First-principles data

With DD-RSH-CAM with spin-orbit coupling, we obtain for rock salt silver monochloride [Fm-3m, cubic] a calculated DD-RSH-CAM minimum direct gap minus fundamental gap of 2.01 eV.
Calculations on hexagonal TlF (thallium monofluoride) [P6_3/m, hexagonal] with DD-RSH-CAM with spin-orbit coupling yield a calculated DD-RSH-CAM minimum direct gap minus fundamental gap of 0.14 eV.
With DD-RSH-CAM with spin-orbit coupling, we obtain for trigonal zinc indium sulfide Zn3In2S6 [P3m1, trigonal] a calculated DD-RSH-CAM minimum direct gap minus fundamental gap of 0.00 eV.
With DD-RSH-CAM with spin-orbit coupling, we obtain for trigonal BiTeBr (bismuth tellurium bromide) [P3m1, trigonal] a calculated DD-RSH-CAM minimum direct gap minus fundamental gap of 0.03 eV.
With DD-RSH-CAM with spin-orbit coupling, we obtain for cubic lithium zinc aluminum phosphide LiZnAl3P4 [P-43m, cubic] a calculated DD-RSH-CAM minimum direct gap minus fundamental gap of 0.00 eV.
Calculations on CaAg2GeS4 [I222] with DD-RSH-CAM with spin-orbit coupling yield a calculated DD-RSH-CAM minimum direct gap minus fundamental gap of 0.45 eV.
With DD-RSH-CAM with spin-orbit coupling, we obtain for Ba4CdZnP4 [I222] a calculated DD-RSH-CAM minimum direct gap minus fundamental gap of 0.12 eV.
Calculations on orthorhombic BS3Y [Pna2_1, orthorhombic] with DD-RSH-CAM with spin-orbit coupling yield a calculated DD-RSH-CAM minimum direct gap minus fundamental gap of 0.06 eV.
Calculations on monoclinic MgAl2H8 (magnesium aluminium hydride) [P2, monoclinic] with DD-RSH-CAM yield a calculated DD-RSH-CAM minimum direct gap minus fundamental gap of 0.38 eV.
With DD-RSH-CAM with spin-orbit coupling, we obtain for wurtzite aluminium arsenide a calculated DD-RSH-CAM minimum direct gap minus fundamental gap of 0.15 eV.
With DD-RSH-CAM with spin-orbit coupling, we obtain for rhombohedral C2CaO6Zn [R32, rhombohedral] a calculated DD-RSH-CAM minimum direct gap minus fundamental gap of 0.22 eV.
Calculations on orthorhombic InBr (indium monobromide) [Cmcm, orthorhombic] with DD-RSH-CAM with spin-orbit coupling yield a calculated DD-RSH-CAM minimum direct gap minus fundamental gap of 0.51 eV.
Calculations on rhombohedral RbCaCl3 (rubidium calcium trichloride) [R-3c, rhombohedral] with DD-RSH-CAM with spin-orbit coupling yield a calculated DD-RSH-CAM minimum direct gap minus fundamental gap of 0.00 eV.
With DD-RSH-CAM with spin-orbit coupling, we obtain for cubic potassium silver sulfide KAg3S2 [Fd-3m, cubic] a calculated DD-RSH-CAM minimum direct gap minus fundamental gap of 0.00 eV.
With DD-RSH-CAM with spin-orbit coupling, we obtain for orthorhombic H5NSr2 [Imm2, orthorhombic] a calculated DD-RSH-CAM minimum direct gap minus fundamental gap of 0.00 eV.
Calculations on tetragonal calcium aluminum selenide CaAl2Se4 [I422, tetragonal] with DD-RSH-CAM with spin-orbit coupling yield a calculated DD-RSH-CAM minimum direct gap minus fundamental gap of 0.04 eV.
With DD-RSH-CAM with spin-orbit coupling, we obtain for RaCd2P2 [I4/mmm] a calculated DD-RSH-CAM minimum direct gap minus fundamental gap of 0.20 eV.
Calculations on alpha-germanium(II) sulfide with DD-RSH-CAM with spin-orbit coupling yield a calculated DD-RSH-CAM minimum direct gap minus fundamental gap of 0.07 eV.
Calculations on CuPt-ordered InGaP2 [R3m] with DD-RSH-CAM with spin-orbit coupling yield a calculated DD-RSH-CAM minimum direct gap minus fundamental gap of 0.00 eV.
With DD-RSH-CAM with spin-orbit coupling, we obtain for orthorhombic lanthanum lutetium sulfide LaLuS3 [Cmcm, orthorhombic] a calculated DD-RSH-CAM minimum direct gap minus fundamental gap of 0.50 eV.
Calculations on tetragonal cesium sodium cadmium telluride CsNaCdTe2 [I-4m2, tetragonal] with DD-RSH-CAM with spin-orbit coupling yield a calculated DD-RSH-CAM minimum direct gap minus fundamental gap of 0.00 eV.
With DD-RSH-CAM with spin-orbit coupling, we obtain for rhombohedral zinc aluminum titanium nitride ZnAl3TiN5 [R3m, rhombohedral] a calculated DD-RSH-CAM minimum direct gap minus fundamental gap of 0.36 eV.
With DD-RSH-CAM with spin-orbit coupling, we obtain for orthorhombic Ca3LaSbTe3 [Pmma, orthorhombic] a calculated DD-RSH-CAM minimum direct gap minus fundamental gap of 0.00 eV.
With DD-RSH-CAM with spin-orbit coupling, we obtain for cubic rubidium barium magnesium bromide Rb2BaMgBr6 [Fm-3m, cubic] a calculated DD-RSH-CAM minimum direct gap minus fundamental gap of 0.00 eV.
With DD-RSH-CAM with spin-orbit coupling, we obtain for monoclinic strontium gold thorium oxide SrAu2ThO4 [C2/m, monoclinic] a calculated DD-RSH-CAM minimum direct gap minus fundamental gap of 0.13 eV.
Calculations on orthorhombic strontium gallium phosphide Sr3Ga2P4 [Pnnm, orthorhombic] with DD-RSH-CAM with spin-orbit coupling yield a calculated DD-RSH-CAM minimum direct gap minus fundamental gap of 0.00 eV.
Calculations on cubic Tl2HfCl6 (thallium hexachlorohafnate) [Fm-3m, cubic] with DD-RSH-CAM with spin-orbit coupling yield a calculated DD-RSH-CAM minimum direct gap minus fundamental gap of 0.00 eV.
With DD-RSH-CAM, we obtain for Na3As-type trilithium phosphide a calculated DD-RSH-CAM minimum direct gap minus fundamental gap of 1.54 eV.
Calculations on orthorhombic rubidium mercury selenide Rb2Hg3Se4 [Ibam, orthorhombic] with DD-RSH-CAM with spin-orbit coupling yield a calculated DD-RSH-CAM minimum direct gap minus fundamental gap of 0.04 eV.
Calculations on cubic thallium aluminum oxide TlAlO2 [P2_13, cubic] with DD-RSH-CAM with spin-orbit coupling yield a calculated DD-RSH-CAM minimum direct gap minus fundamental gap of 0.14 eV.
Calculations on defect chalcopyrite zinc indium selenide with DD-RSH-CAM with spin-orbit coupling yield a calculated DD-RSH-CAM minimum direct gap minus fundamental gap of 0.00 eV.
Calculations on tetragonal LiBF4 (lithium borofluoride) [I4_1/a, tetragonal] with DD-RSH-CAM yield a calculated DD-RSH-CAM minimum direct gap minus fundamental gap of 0.24 eV.